Computed values

pristine Mo(110), surface Mo atom (bonded to 10 Mo, and to Si and C of the adsorbate; 0.1 Å above the adsorbate-free surface's top heavy atom) beside the adsorbed product of the step SiMe3* → SiMe2* + Me* (earlier: SiMe3(NMe2) dissociates at its bond to NMe2), surface coverage 0.89 nm⁻² / PBEsol ΔSCF on r2SCAN+rVV10 geometries (remark: its lab check passed, but had no case like this; the product may have lower forms) / binding energy Eb of the molybdenum 3d5/2 level with respect to the Fermi energy after calibration to one experimental line 227.74 eV / Mo 3d5/2 binding energy shift relative to the substrate peak -0.15 eV